First-principles data

Compound, Symmetry, Method, Remark, Mixing energy relative to BaAl2S4 and PbAl2S4 in the P4/nbm structure [meV/atom]
BaPbAl4S8 (barium lead aluminum sulfide), #89, revTPSS, doubtful: it includes the strain energy of another functional's geometry, 4.939